Calculated properties

amorphous oxide with a metal composition of In:Ga:Zn = 10:1:1, In atom (neighbours O at 2.11, 2.17, 2.21 and 2.43 Å; H at 1.74 Å; nearest metal Ga at 3.09 Å; 1.74 Å from the defect) at an O vacancy with one H 2.5 Å away (charge -1; as H on metal; the missing O was bonded to 3 In and 1 Ga; the metals nearest to the vacant site are Ga at 1.6 Å, In at 2.1 Å, In at 2.2 Å, In at 2.4 Å and In at 3.6 Å) | r²SCAN ΔSCF (remark: not checked against measurements; a learned potential made the glass; the structure isn't a minimum in HSE06; metals trap two of the electrons, and in HSE06 such forms are almost never as stable as charge +1; without the cell's charged background, about 0.2 eV higher per unit of positive charge) | In 3d binding energy relative to the average for indium in the defect-free film: 0.27 eV
amorphous In-Zn oxide (In:Zn = 5:1), In atom (neighbours O at 2.10, 2.16, 2.16, 2.21, 2.22 and 2.35 Å; nearest metal In at 2.95 Å; 2.31 Å from the defect) at an O vacancy (charge +2; the missing O was bonded to 4 In; nearest metals In at 2.3 Å, In at 2.7 Å, In at 2.7 Å, In at 2.9 Å and In at 3.5 Å) | HSE06 ΔSCF on r²SCAN geometries (remark: not checked against measurements; a learned potential made the glass; includes a lasting rearrangement of the glass; without the cell's charged background, about 0.2 eV higher per unit of positive charge) | In 3d binding energy relative to the average for indium in the defect-free film: 0.05 eV
amorphous oxide with a metal composition of In:Ga:Zn = 3:2:1, In atom (with a share of the trapped electrons; neighbours O at 2.16, 2.17, 2.21, 2.22 and 2.28 Å; nearest metal In at 2.92 Å; 4.47 Å from the defect) at interstitial H (charge -1; as a hydroxyl; nearest metals Ga at 2.3 Å, Ga at 2.5 Å, In at 2.6 Å, In at 3.1 Å and In at 3.2 Å) | LAK ΔSCF on r²SCAN geometries (remark: not checked against measurements; a learned potential made the glass; metals trap two of the electrons, and in HSE06 such forms are almost never as stable as charge +1; includes a lasting rearrangement of the glass; without the cell's charged background, about 0.2 eV higher per unit of positive charge) | In 3d binding energy relative to the average for indium in the defect-free film: -0.40 eV
amorphous indium zinc oxide with an atomic In:Zn ratio of 2:1, In atom (neighbours O at 2.08, 2.11, 2.17, 2.25 and 2.35 Å; H at 1.81 Å; nearest metal Zn at 3.03 Å; 1.81 Å from the defect) at interstitial H (charge -1; as H on metal; nearest metals In at 1.8 Å, In at 1.8 Å, In at 3.2 Å, In at 3.5 Å and In at 3.6 Å) | HSE06 ΔSCF on r²SCAN geometries (remark: not checked against measurements; a learned potential made the glass; usually not the lowest form at this charge; includes a lasting rearrangement of the glass; without the cell's charged background, about 0.2 eV higher per unit of positive charge) | In 3d binding energy relative to the average for indium in the defect-free film: -0.29 eV
amorphous indium gallium oxide with an atomic In:Ga ratio of 1:1, In atom (neighbours O at 2.07, 2.12, 2.16, 2.33 and 2.40 Å; H at 1.81 Å; nearest metal Ga at 3.01 Å; 1.81 Å from the defect) at an O vacancy holding one H (charge -1; as H on metal; the missing O was bonded to 2 In and 1 Ga; nearest metals Ga at 1.5 Å, In at 1.8 Å, In at 2.3 Å, Ga at 3.0 Å and Ga at 3.3 Å) | LAK ΔSCF on r²SCAN geometries (remark: not checked against measurements; a learned potential made the glass; it may ionize in a larger cell; metals trap two of the electrons, and in HSE06 such forms are almost never as stable as charge +1; without the cell's charged background, about 0.2 eV higher per unit of positive charge) | In 3d binding energy relative to the average for indium in the defect-free film: -0.62 eV
amorphous indium gallium oxide with an atomic In:Ga ratio of 2:1, In atom (with a share of the trapped electrons; neighbours O at 2.09, 2.11, 2.14 and 2.45 Å; nearest metal In at 2.81 Å; 3.11 Å from the defect) at interstitial H (charge -1; as a hydroxyl; nearest metals Ga at 2.4 Å, In at 2.6 Å, Ga at 2.8 Å, In at 3.0 Å and In at 3.1 Å) | HSE06 ΔSCF on r²SCAN geometries (remark: not checked against measurements; a learned potential made the glass; metals trap two of the electrons, and in HSE06 such forms are almost never as stable as charge +1; without the cell's charged background, about 0.2 eV higher per unit of positive charge) | In 3d binding energy relative to the average for indium in the defect-free film: -0.32 eV